Calculated properties

In-Ga-O in the amorphous phase (In:Ga at. ratio 3:1), O atom (of a hydroxyl; neighbours Ga at 1.91 Å (which has 4 O), In at 2.22 Å (6 O), In at 2.27 Å (6 O); H at 0.994 Å; 0.99 Å from the defect) at interstitial H (charge +1; as a hydroxyl; nearest metals Ga at 2.3 Å, In at 2.6 Å, In at 2.8 Å, In at 3.0 Å and In at 3.0 Å), 1 eV broadening, energy scale calibrated to ZnO's measured peak | r2SCAN with a full core hole (remark: not checked against measurements; a learned potential made the glass) | peak cross-section of the O K-edge absorption (1st of 2 peaks) 1.10 Mb | peak cross-section of the O K-edge absorption (2nd of 2 peaks) 1.59 Mb
amorphous phase of In-Ga-Zn-O with 3:1:2 cation stoichiometry, O atom (of a hydroxyl; neighbours Zn at 2.07 Å (which has 4 O), In at 2.12 Å (5 O); H at 0.981 Å; 0.98 Å from the defect) at interstitial H (charge +1; as a hydroxyl; nearest metals Zn at 2.4 Å, In at 2.7 Å, In at 2.7 Å, In at 2.7 Å and Ga at 3.4 Å), 1 eV broadening, energy scale calibrated to ZnO's measured peak | r2SCAN with half a core hole (remark: not checked against measurements; a learned potential made the glass) | peak cross-section of the O K-edge absorption (the only peak) 1.49 Mb
non-crystalline Ga₂O₃, O atom (neighbours Ga at 1.84 Å (which has 4 O), Ga at 1.84 Å (4 O), Ga at 2.00 Å (5 O)), defect-free, quenched sample 4, 1 eV broadening, energy scale calibrated to ZnO's measured peak | LAK with a full core hole on r2SCAN geometries (remark: not checked against measurements; a learned potential made the glass) | peak cross-section of the O K-edge absorption (1st of 3 peaks) 0.98 Mb | peak cross-section of the O K-edge absorption (2nd of 3 peaks) 0.98 Mb | peak cross-section of the O K-edge absorption (3rd of 3 peaks) 0.86 Mb
amorphous In-Ga-Zn oxide (In:Ga:Zn = 2:1:1), O atom (neighbours Ga at 1.84 Å (which has 4 O), Zn at 2.19 Å (4 O), In at 2.26 Å (5 O), In at 2.35 Å (5 O); 2.91 Å from the defect) at an O vacancy (charge 0; the missing O was bonded to 2 In, 1 Ga and 1 Zn; nearest metals Ga at 1.7 Å, In at 2.0 Å, In at 2.2 Å, Zn at 2.2 Å and Zn at 3.1 Å), 1 eV broadening, energy scale calibrated to ZnO's measured peak | r2SCAN with half a core hole (remark: not checked against measurements; a learned potential made the glass; it may ionize in a larger cell) | peak cross-section of the O K-edge absorption (1st of 2 peaks) 1.18 Mb | peak cross-section of the O K-edge absorption (2nd of 2 peaks) 0.85 Mb
low-density amorphous InGaZnO₄ (5.53 g/cm³), O atom (of a hydroxyl; neighbours Ga at 1.92 Å (which has 4 O), Zn at 1.96 Å (4 O), Zn at 2.39 Å (5 O); H at 0.974 Å; 0.97 Å from the defect) at interstitial H (charge +1; as a hydroxyl; nearest metals Zn at 2.3 Å, Ga at 2.4 Å, Zn at 2.8 Å, Zn at 2.9 Å and Zn at 3.1 Å), 1 eV broadening, energy scale calibrated to ZnO's measured peak | r2SCAN with a full core hole (remark: not checked against measurements; a learned potential made the glass) | peak cross-section of the O K-edge absorption (1st of 2 peaks) 1.79 Mb | peak cross-section of the O K-edge absorption (2nd of 2 peaks) 1.06 Mb
amorphous phase of In-Ga-Zn-O with 5:1:3 cation stoichiometry, O atom (neighbours Zn at 1.89 Å (which has 3 O), In at 2.18 Å (5 O), In at 2.27 Å (5 O), In at 2.27 Å (5 O); 2.61 Å from the defect) at an O vacancy (charge +2; the missing O was bonded to 2 In and 2 Zn; nearest metals Zn at 2.3 Å, In at 2.6 Å, Zn at 2.8 Å, In at 2.8 Å and Ga at 3.1 Å), 1 eV broadening, energy scale calibrated to ZnO's measured peak | r2SCAN with a full core hole (remark: not checked against measurements; a learned potential made the glass; includes a lasting rearrangement of the glass) | peak cross-section of the O K-edge absorption (the only peak) 1.32 Mb
amorphous phase of In-Ga-Zn-O with 3:1:1 cation stoichiometry, O atom (neighbours Zn at 1.92 Å (which has 4 O), Zn at 1.97 Å (5 O), Zn at 1.98 Å (5 O), In at 2.13 Å (6 O)), defect-free, quenched sample 3, rearranged to a lower form, 1 eV broadening, energy scale calibrated to ZnO's measured peak | r2SCAN with a full core hole (remark: not checked against measurements; a learned potential made the glass) | peak cross-section of the O K-edge absorption (1st of 2 peaks) 1.37 Mb | peak cross-section of the O K-edge absorption (2nd of 2 peaks) 0.70 Mb
In-Ga-O in the amorphous phase (In:Ga at. ratio 1:1), O atom (neighbours Ga at 1.84 Å (which has 4 O), In at 2.15 Å (5 O), In at 2.18 Å (6 O)), defect-free, quenched sample 3, 1 eV broadening, energy scale calibrated to ZnO's measured peak | LAK with a full core hole on r2SCAN geometries (remark: not checked against measurements; a learned potential made the glass) | peak cross-section of the O K-edge absorption (1st of 3 peaks) 0.94 Mb | peak cross-section of the O K-edge absorption (2nd of 3 peaks) 0.76 Mb | peak cross-section of the O K-edge absorption (3rd of 3 peaks) 0.74 Mb
amorphous phase of In-Ga-Zn-O with 1:3:2 cation stoichiometry, O atom (neighbours Ga at 1.80 Å (which has 4 O), Ga at 1.83 Å (4 O), Ga at 2.34 Å (5 O); 2.99 Å from the defect) at an O vacancy (charge +2; the missing O was bonded to 1 Ga and 2 Zn; nearest metals Zn at 2.4 Å, Zn at 2.6 Å, Ga at 2.8 Å, Ga at 3.4 Å and Ga at 3.4 Å), 1 eV broadening, energy scale calibrated to ZnO's measured peak | LAK with a full core hole on r2SCAN geometries (remark: not checked against measurements; a learned potential made the glass) | peak cross-section of the O K-edge absorption (1st of 5 peaks) 0.86 Mb | peak cross-section of the O K-edge absorption (2nd of 5 peaks) 0.81 Mb | peak cross-section of the O K-edge absorption (3rd of 5 peaks) 0.69 Mb | peak cross-section of the O K-edge absorption (4th of 5 peaks) 0.41 Mb | peak cross-section of the O K-edge absorption (5th of 5 peaks) 0.44 Mb
amorphous In-Ga-Zn oxide (In:Ga:Zn = 4:2:3), O atom (neighbours Ga at 1.85 Å (which has 4 O), Zn at 2.09 Å (5 O), In at 2.11 Å (6 O), Ga at 2.32 Å (5 O)), defect-free, quenched sample 1, 1 eV broadening, energy scale calibrated to ZnO's measured peak | LAK with a full core hole on r2SCAN geometries (remark: not checked against measurements; a learned potential made the glass) | peak cross-section of the O K-edge absorption (1st of 2 peaks) 1.04 Mb | peak cross-section of the O K-edge absorption (2nd of 2 peaks) 0.69 Mb
amorphous phase of In-Ga-Zn-O with 1:3:6 cation stoichiometry, O atom (neighbours Zn at 1.83 Å (which has 3 O), Zn at 1.90 Å (4 O), Zn at 1.96 Å (4 O)), defect-free, quenched sample 1, 1 eV broadening, energy scale calibrated to ZnO's measured peak | LAK with a full core hole on r2SCAN geometries (remark: not checked against measurements; a learned potential made the glass) | peak cross-section of the O K-edge absorption (1st of 3 peaks) 0.97 Mb | peak cross-section of the O K-edge absorption (2nd of 3 peaks) 0.75 Mb | peak cross-section of the O K-edge absorption (3rd of 3 peaks) 0.49 Mb
amorphous phase of In-Ga-Zn-O with 5:1:6 cation stoichiometry, O atom (neighbours Zn at 2.00 Å (which has 4 O), Zn at 2.19 Å (5 O), In at 2.19 Å (6 O), In at 2.21 Å (6 O)), defect-free, quenched sample 3, 1 eV broadening, energy scale calibrated to ZnO's measured peak | r2SCAN with half a core hole (remark: not checked against measurements; a learned potential made the glass) | peak cross-section of the O K-edge absorption (1st of 2 peaks) 0.79 Mb | peak cross-section of the O K-edge absorption (2nd of 2 peaks) 1.43 Mb
non-crystalline In₂O₃, O atom (of a hydroxyl; neighbours In at 2.18 Å (which has 6 O), In at 2.18 Å (5 O), In at 2.57 Å (6 O); H at 0.970 Å; 0.97 Å from the defect) at interstitial H (charge +1; as a hydroxyl; nearest metals In at 2.6 Å, In at 2.6 Å, In at 2.8 Å, In at 2.8 Å and In at 3.5 Å), 1 eV broadening, energy scale calibrated to ZnO's measured peak | r2SCAN with half a core hole (remark: not checked against measurements; a learned potential made the glass) | peak cross-section of the O K-edge absorption (1st of 2 peaks) 1.50 Mb | peak cross-section of the O K-edge absorption (2nd of 2 peaks) 0.90 Mb
In-Zn-O in the amorphous phase (In:Zn at. ratio 1:3), O atom (neighbours Zn at 1.98 Å (which has 4 O), In at 2.06 Å (5 O), Zn at 2.07 Å (4 O), In at 2.17 Å (5 O); 3.47 Å from the defect) at an O vacancy (charge +2; the missing O was bonded to 1 In and 3 Zn; nearest metals Zn at 1.7 Å, In at 2.0 Å, Zn at 2.6 Å, Zn at 3.1 Å and Zn at 3.2 Å), 1 eV broadening, energy scale calibrated to ZnO's measured peak | r2SCAN with half a core hole (remark: not checked against measurements; a learned potential made the glass) | peak cross-section of the O K-edge absorption (1st of 4 peaks) 0.85 Mb | peak cross-section of the O K-edge absorption (2nd of 4 peaks) 1.13 Mb | peak cross-section of the O K-edge absorption (3rd of 4 peaks) 0.55 Mb | peak cross-section of the O K-edge absorption (4th of 4 peaks) 0.54 Mb
amorphous phase of In-Ga-Zn-O with 1:2:1 cation stoichiometry, O atom (neighbours Ga at 1.82 Å (which has 4 O), Ga at 1.84 Å (5 O), Zn at 2.05 Å (5 O)), defect-free, quenched sample 3, 1 eV broadening, energy scale calibrated to ZnO's measured peak | LAK with a full core hole on r2SCAN geometries (remark: not checked against measurements; a learned potential made the glass) | peak cross-section of the O K-edge absorption (1st of 3 peaks) 1.18 Mb | peak cross-section of the O K-edge absorption (2nd of 3 peaks) 0.83 Mb | peak cross-section of the O K-edge absorption (3rd of 3 peaks) 0.48 Mb
amorphous phase of In-Ga-Zn-O with 1:1:4 cation stoichiometry, O atom (neighbours Ga at 1.84 Å (which has 4 O), Zn at 1.92 Å (5 O), Zn at 1.95 Å (4 O)), defect-free, quenched sample 3, 1 eV broadening, energy scale calibrated to ZnO's measured peak | r2SCAN with a full core hole (remark: not checked against measurements; a learned potential made the glass) | peak cross-section of the O K-edge absorption (1st of 3 peaks) 0.91 Mb | peak cross-section of the O K-edge absorption (2nd of 3 peaks) 0.83 Mb | peak cross-section of the O K-edge absorption (3rd of 3 peaks) 0.44 Mb